DFT results

crystal, system, theory, remark, ¹⁷O NMR quadrupolar coupling parameter C_Q [MHz], quadrupolar asymmetry parameter ηQ
InGaZnO₄ in the amorphous phase, "O atom (bonded to 1 In, 1 Ga and 1 Zn; 2.80 Å from the defect) at an O vacancy holding two H (charge 0; as two H on metals; the missing O was bonded to 2 In, 1 Ga and 1 Zn; nearest metals In at 2.1 Å, Zn at 2.2 Å, Ga at 2.3 Å, In at 2.6 Å and Zn at 3.0 Å)", DFT (r2SCAN), such values missed their lab check; a learned potential made the glass, 4.77, 0.66